Simulation summary

wurtzite-type AlN(0001) capacitor with Si-terminated CoSi2(001) electrodes at zero bias, 8 cation planes thick, fluorite-type CoSi2 strained to fit the film, abrupt single-domain model, at the interface that the polarization points away from | r²SCAN+rVV10 (remark: not checked against measurements; an electrode reconstructed) | areal density of contacts from the film's N to the electrode's Si: 12.0 per nm² | shortest length of contacts from the film's N to the electrode's Si: 1.86 Å | mean length of contacts from the film's N to the electrode's Si: 1.90 Å
Si dangling bond with three Si back-bonds in the near-interface region of Si(001) covered by Si2N2O, 1.0 Å into the Si from interface 2, total charge 0, reaction: Si• + HF → Si-F + H | r²SCAN+rVV10 (remark: one path at one site in one model; the released atom ends up bonded, not free; not checked against measurements) | reaction energy (final less initial state): -0.58 eV
ZnO (space group P63mc) doped with 2.6×10²¹ cm⁻³ In (6.25% of the Zn sublattice), periodic dopants in charge state q = 0, undoped lattice parameters from r2SCAN, w/o SOC | r2SCAN (remark: the same calculation in HSE06 missed its lab check) | optical effective mass along c (undoped host with as many electrons in rigid bands): 0.570 m_e | optical effective mass perpendicular to c (undoped host with as many electrons in rigid bands): 0.592 m_e
gaseous Ir(thd)(CO)2, name: dicarbonyl(2,2,6,6-tetramethyl-3,5-heptanedionato)iridium | ωB97X-D3(BJ) | Ir-O distance (center to ligand): 2.034 Å | Ir-C distance (center to ligand): 1.847 Å | C-Ir-C angle: 90 degrees | smallest C-Ir-O angle: 91 degrees | largest C-Ir-O angle: 179 degrees | O-Ir-O angle: 88 degrees
InGaZnO4 in the amorphous phase, O atom (neighbours Ga at 1.84 Å (which has 4 O), Zn at 1.86 Å (4 O), In at 2.21 Å (6 O); 2.34 Å from the defect) at an O vacancy holding one H (charge +1; as H on metal; the missing O was bonded to 1 In and 2 Ga; nearest metals Ga at 1.9 Å, Ga at 2.1 Å, In at 2.3 Å, Zn at 2.8 Å and Zn at 3.1 Å) | HSE06 on r²SCAN geometries (remark: such values missed their lab check; a learned potential made the glass; includes a lasting rearrangement of the glass) | quadrupole coupling C_Q of ¹⁷O: 4.90 MHz | field-gradient asymmetry η: 0.18
a-InZnO (In:Zn = 1:3), O atom (of a hydroxyl; neighbours Zn at 2.09 Å (which has 4 O), In at 2.24 Å (6 O), In at 2.26 Å (6 O); H at 0.976 Å; 0.98 Å from the defect) at interstitial H (charge -1; as a hydroxyl; nearest metals Zn at 2.2 Å, Zn at 2.3 Å, In at 2.5 Å, In at 2.6 Å and In at 2.6 Å) | HSE06 on r²SCAN geometries (remark: such values missed their lab check; a learned potential made the glass; it may ionize in a larger cell; metals trap two of the electrons, and in HSE06 such forms are almost never as stable as charge +1; includes a lasting rearrangement of the glass) | quadrupole coupling C_Q of ¹⁷O: -5.89 MHz | field-gradient asymmetry η: 0.21
bare Ru(0001) surface, surface Ru atom (bonded to 9 Ru, and to Cl and Mo of the adsorbate; level with the adsorbate-free surface's top heavy atom; one of 2 alike) beside the adsorbed product of the step MoCl4* → MoCl3* + Cl* (earlier: MoCl5 dissociates at its bond to Cl), coverage = 0.99/nm2 | r²SCAN+rVV10 (remark: the product may have lower forms) | shortest bond length Ru-Ru: 2.56 Å | longest bond length Ru-Ru: 2.78 Å | bond length Ru-Cl (to the adsorbate): 2.46 Å | bond length Ru-Mo (to the adsorbate): 2.86 Å
Cl-terminated Ge(001)-(2×1), neutral B atom on Ge's site, in-plane supercell area 1.28 nm² | RPBE//r²SCAN+rVV10 (remark: r2SCAN+rVV10 missed its lab check) | segregation energy from the ninth atomic layer to the sixth atomic layer (negative if favourable): -0.01 eV | segregation energy from the ninth atomic layer to the top atomic layer, with that site's Cl gone to the gas as ½ Cl2 (negative if favourable): 2.00 eV
a-In–Ga–Zn–O with cation ratio In:Ga:Zn = 3:1:1, O atom (bonded to 4 In; 2.83 Å from the defect) at an O vacancy holding one H (charge -1; as H on metal; the missing O was bonded to 3 In; nearest metals In at 1.8 Å, In at 2.0 Å, In at 2.5 Å, Zn at 2.6 Å and In at 3.6 Å) | LAK on r²SCAN geometries (remark: such values missed their lab check; a learned potential made the glass; metals trap two of the electrons, and in HSE06 such forms are almost never as stable as charge +1) | quadrupole coupling C_Q of ¹⁷O: 3.25 MHz
planar-constrained hexagonal h-AlN with 8.33% of the cations replaced by Ca and 4.17% by V, 0 GPa, Al42Ca4V2N48 quasirandom supercell, single configuration | PBEsol (remark: not checked against measurements) | energy relative to the wurtzite phase: 148.9 meV per formula unit
dimerized Si(100)-(2×1) surface saturated with one H atom per dimer atom, reaction Ru(dmbd)(CO)3 → Ru(dmbd)(CO)2* + CO (Ru(dmbd)(CO)3 = tricarbonyl(2,3-dimethylbutadiene)ruthenium), in-plane cell area 1.18 nm² | r²SCAN+rVV10 (remark: this method missed its lab check on barriers) | activation barrier (from the adsorbed state): 1.69 eV | transition-state energy (relative to the separated reactants): 1.14 eV
a free-standing (112) film of 8 cation layers cut from tetragonal (P42/nmc) HfO2, indexed on a 3.6 × 3.6 × 5.2 Å cell, with 1 HF taken up on each face per 36 Å² cell | r²SCAN+rVV10 (remark: not checked against measurements; it may have no barrier to the lower form; sensitive to the arrangement of H; only metastable) | magnitude of the difference between its faces' vacuum levels: 0.00 eV | change in ionisation energy from the bare film (from the bulk band edge, mean of both faces): 2.48 eV